First-principles data

trigonal ordered HfS<sub>0.5</sub>Se<sub>1.5</sub> in P3m1, No. 156, +2% biaxial (0001) strain at constant perpendicular cell length by PBE+D3(BJ) => energy relative to the unstrained structure 8.350 meV/atom, ⟨σ<sub>∥</sub>⟩ (tension positive) 2.804 GPa